gaseous W(N2), name: (dinitrogen)tungsten; PBE0-D3(BJ)//ωB97X-D3(BJ) (remark: not checked against measurements; a ground state's spin is unsure); EA_ad 1.12 eV; vertical photodetachment energy of the anion 1.14 eV